Within DFT-LDA, CoPt2Sc3 (P4/mmm, No. 123) (-0.75% biaxial strain parallel to (001)) (remark: doubtful) is found to have a spin polarization near the Fermi level of -1.46 % and a maximum local spin moment of 0.185 μB.
Within HSE, BPt6Sc2 (Fm-3m, No. 225) is found to have a formation energy from the elements of -1.13 eV atom⁻¹.